Simulation summary

## amorphous phase of Al3O3N, reaction Al-O + NH3 → Al-NH2 + H-O of one molecule with one Al-O bond, one representative 1.98 Å bond, attacked Al coordinated by 3 O and 2 N, leaving O by 3 Al at 88° and 123° to that bond
rev-vdW-DF2 on r²SCAN+rVV10 geometries results
remark: not checked against measurements; a learned potential made the glass; other bonds change too; the search is unsure in glasses with a metal
reactant complex energy with respect to the isolated molecule and the empty glass: 3.11 eV

## Ti substituting for Ni at the Σ3 (111)[1-10] symmetric tilt grain boundary in fluorite NiSi2, one solute atom per 0.88 nm²
RPBE results
remark: not checked against measurements; a lower, rearranged form isn't counted; the solute relaxes over 1 Å off that site
segregation energy from its most stable form, off the lattice sites beside an empty Ni site, in bulk NiSi2 (negative if bound) (most stable site): -0.65 eV

## bare (111)-oriented platinum surface, ordered monolayer of the alkyne C10H18 (R-C≡CH → RCC* + ½ H2, R = octyl), 1-molecule cell, 3.75 molecules/nm²
rev-vdW-DF2 results
remark: this kind of calculation missed its lab check
ML thickness (top atom of uncoated substrate to top atom of film, leaving out H): 8.8 Å

## rutile O2Sn, Cr-for-Sn substitution, charge +1, spin 1/2, about D2h symmetry, nucleus: Sn with 6 O at 2.04 to 2.12 Å, 3.17 Å from the atom with the most spin, mean of 2 alike
DD-PBE0 on HSE06 geometries results
remark: the ground state is unsure
Voronoi spin population of the atom: 0.010 electrons